Computed values

With r²SCAN, we obtain for a neutral In vacancy defect (site 1 of 2) in intermetallic Ti12AgIn3 in P4/mmm, tetragonal (32-atom supercell) a density of states within about 0.4 eV of the Fermi level of 1.340 states/eV per atom.

Calculations on Nb substituting for vanadium (6-fold site) in vanadium molybdenum boride V3Mo3B4 in C2, monoclinic (1/9 substitution) with PBEsol yield a density of states within about 0.4 eV of the Fermi level of 0.457 states/eV per atom.

Calculations on intermetallic MgSc6Cu5 in Cmmm, orthorhombic with BEEF-vdW yield a density of states within about 0.4 eV of the Fermi level of 0.937 states/eV per atom.

Calculations on Cu substituting for Ni in nickel hafnium germanide Ni2HfGe2 in I4/mmm, tetragonal (dopant: Cu, 10%) with PBEsol yield a density of states within about 0.4 eV of the Fermi level of 0.540 states/eV per atom.

With AM05, we obtain for a neutral Zr-on-In antisite in intermetallic ScZr9In2 in P4/mmm, tetragonal (24-atom supercell) a density of states within about 0.4 eV of the Fermi level of 1.279 states/eV per atom.

With vdW-DF-cx, we obtain for Ca10LiIn in P-1 (remark: doubtful) a density of states within about 0.4 eV of the Fermi level of 1.028 states/eV per atom.

With PBEsol, we obtain for MgLaNi2P2 in P-3m1 a density of states within about 0.4 eV of the Fermi level of 0.452 states/eV per atom.

Calculations on the hafnium zirconium zinc nitride HfZr17Zn3N3 in P1, triclinic with HSEsol yield a density of states within about 0.4 eV of the Fermi level of 0.606 states/eV per atom.

With SCAN+rVV10, we obtain for LaOs2B2 in Fddd a density of states within about 0.4 eV of the Fermi level of 0.418 states/eV per atom.

With LDA, we obtain for Bi3 Sb1 Sn3 in P-1, triclinic a density of states within about 0.4 eV of the Fermi level of 0.536 states/eV per atom.

With HSE06, we obtain for Au substituting for Si in iridium silicide Ir2Si in Pnma, orthorhombic (1/8 substitution) a density of states within about 0.4 eV of the Fermi level of 0.325 states/eV per atom.

Calculations on a neutral Al-on-Cr antisite in intermetallic CrFe2Al in P4/mmm, tetragonal (32-atom supercell) with r²SCAN (remark: doubtful: the cells may be in different spin or electronic states, so their differences needn't come from the stated change) yield a density of states within about 0.4 eV of the Fermi level of 0.638 states/eV per atom, a spin polarisation near the Fermi level of 51.75 %, a net spin moment of the cell of 6.041 μB and a largest spin moment on one atom of 0.982 μB.

With r2SCAN+rVV10, we obtain for a neutral Cr vacancy defect in chromium diboride (CrB2) in P6_3/mmc, hexagonal (48-atom supercell) a density of states within about 0.4 eV of the Fermi level of 0.331 states/eV per atom.

Calculations on a neutral Pd vacancy in ScPdNi2 in P4/mmm (32-atom cell) with r²SCAN yield a density of states within about 0.4 eV of the Fermi level of 0.681 states/eV per atom, a spin polarisation near the Fermi level of -49.71 % and a largest spin moment on one atom of 0.360 μB.

With r2SCAN+SOC, we obtain for intermetallic V5Mo in P-3m1, trigonal a density of states within about 0.4 eV of the Fermi level of 1.349 states/eV per atom.

With PBEsol, we obtain for intermetallic Ni15PdPt16 in I4/mmm, tetragonal a density of states within about 0.4 eV of the Fermi level of 1.507 states/eV per atom, a spin polarisation near the Fermi level of -32.57 % and a largest spin moment on one atom of 0.738 μB.